First-principles data

According to r2SCAN+rVV10, V_Ga× (site 5 of 5) in In₃Ga₅As₈ (indium gallium arsenide) (#6) (32-atom cell, from the pure elements) (remark: doubtful) has a formation energy of 3.44 eV.
At the HISS level, the Hf-Ni-Pd-Sn compound Hf₄NiPd₇Sn₄ (#215) shows a calculated band gap of 0.00 eV.